Calculated properties

Crystal  Case  Method  Remark  ⁷¹Ga NMR quadrupolar coupling parameter C_Q [MHz]
In-Ga-O in the amorphous phase (In:Ga at. ratio 1:5)  Ga atom (bonded to 4 O; 2.71 Å from the defect) at interstitial H (charge -1; as H on metal; nearest metals Ga at 1.7 Å, Ga at 1.8 Å, Ga at 2.7 Å, Ga at 3.2 Å and Ga at 3.2 Å)  LAK on r²SCAN geometries  such values missed their lab check; a learned potential made the glass; usually not the lowest form at this charge; the sign means little, as η is near 1  11.9